Formula & System & Method & Remark & Result \\
\hline
amorphous SiO₂ with a methylated surface, used as a model of SiOCH, having 2.8 Si-CH₃ and 1.4 OH per square nanometer & reaction O-H* + Ru(tmm)(CO)3 → O-Ru(CO)3(tmm·H)* (Ru(tmm)(CO)3 = tricarbonyl(trimethylenemethane)ruthenium) at a full inhibitor layer of butyltrihydroxysilane (bound by Si(nBu)(OH)3 → SiC4H11O3* + H*; 2.8 per nm²), 1.45 nm² surface unit cell & r2SCAN+rVV10 & not checked against measurements; from a constrained structure, not a true saddle; one patch of a glass that a learned potential made; the slab may have a lower form; the true top may be higher & apparent activation energy relative to the separated reactants 1.50 eV; barrier height measured from the adsorbed state 2.12 eV; transition-state energy difference between the inhibited and uninhibited surfaces (inhibited − uninhibited, each at its best site) 1.05 eV \\
a-Si₃N₄ surface bearing 4.3 NH₂ groups and 4.3 NH groups per nm² & reaction N-H* + HfCp(NMe2)3 → N-Hf(C5H5)(NMe2)2* + HNMe2 (HfCp(NMe2)3 = (cyclopentadienyl)tris(dimethylamido)hafnium) at a full inhibitor layer of acetylacetone (enol) (bound by Hacac + NH2* → C5H7O2* + NH3; 3.4 per nm²), 1.16 nm² surface unit cell & rev-vdW-DF2//r2SCAN+rVV10 & not checked against measurements; from a constrained structure, not a true saddle; its edge-sharing tetrahedra may be unusually reactive; one patch of a glass that a learned potential made; the slab has a lower form & apparent activation energy relative to the separated reactants 7.37 eV; barrier height measured from the adsorbed state 7.93 eV; transition-state energy difference between the inhibited and uninhibited surfaces (inhibited − uninhibited, each at its best site) 7.67 eV \\
bare Ru(0001) & reaction MoO2Cl2 → MoO2Cl* + Cl* at a full inhibitor layer of acetic acid (bound by AcOH → C2H3O2* + ½ H2; 7.6 per nm²), 1.57 nm² cell & r2SCAN+rVV10 & not checked against measurements; the inhibitors move aside, over an unknown barrier & apparent activation energy relative to the separated reactants 0.66 eV; adsorbed-product state energy with respect to the isolated reactants 0.11 eV \\
clean TiN (100) facet & reaction Mo(NtBu)2(NMe2)2 → Mo(NtBu)2(NMe2)* + NMe2* (Mo(NtBu)2(NMe2)2 = bis(tert-butylimido)bis(dimethylamido)molybdenum) at a full inhibitor layer of ethanol (bound by EtOH → C2H5O* + ½ H2; 6.7 per nm²), 1.78 nm² surface unit cell & r2SCAN+rVV10 & not checked against measurements; from a constrained structure, not a true saddle & apparent activation energy relative to the separated reactants 3.20 eV; barrier height measured from the adsorbed state 3.85 eV; transition-state energy difference between the inhibited and uninhibited surfaces (inhibited − uninhibited, each at its best site) 6.23 eV \\
amorphous HfO2 with 6.7 OH per nm² & reaction O-[C4H12NSi]* + Hf(NEtMe)4 → O-Hf(NEtMe)3* + [C4H12NSi]NEtMe (Hf(NEtMe)4 = tetrakis(ethylmethylamido)hafnium) at a full inhibitor layer of bis(dimethylamino)dimethylsilane (bound by SiMe2(NMe2)2 + H* → SiC4H12N* + C2H7N; 1.7 per nm²), 1.19 nm² cell & ωB97M-V//r2SCAN+rVV10 & not checked against measurements; a higher saddle may lie on the way; from a constrained structure, not a true saddle; one patch of a glass that a learned potential made; other bonds change too; the true top may be higher & apparent activation energy relative to the separated reactants 0.75 eV; barrier height measured from the adsorbed state 1.93 eV \\
bare tungsten(110) & reaction AlMe2(OiPr) → AlC4H10O* + CH3* (AlMe2(OiPr) = isopropoxodimethylaluminium) at a full inhibitor layer of butanethiol (bound by BuSH → C4H9* + S* + ½ H2; 2.7 per nm²), less one molecule per cell,, 1.48 nm² surface unit cell & r2SCAN+rVV10 & not checked against measurements & apparent activation energy relative to the separated reactants -2.14 eV; barrier height measured from the adsorbed state 0.28 eV; transition-state energy difference between the inhibited and uninhibited surfaces (inhibited − uninhibited, each at its best site) 0.85 eV; adsorbed-product state energy with respect to the isolated reactants -2.42 eV \\
amorphous Al₂O₃ with 7.2 OH/nm² & reaction [C4H9O3P]H* + Ru(EtCp)2 → [C4H9O3P]Ru(EtCp)* + EtCpH (Ru(EtCp)2 = bis(ethylcyclopentadienyl)ruthenium) at a full inhibitor layer of butylphosphonic acid (bound by BuPO3H2 + OH* → PC4H10O3* + H2O; 5.4 per nm²), 1.11 nm² surface unit cell & optB88-vdW//r2SCAN+rVV10 & not checked against measurements; an unconfirmed saddle; one patch of a glass that a learned potential made; the reference layer relaxed to a lower form; the slab has a lower form & apparent activation energy relative to the separated reactants 2.37 eV; barrier height measured from the adsorbed state 3.36 eV \\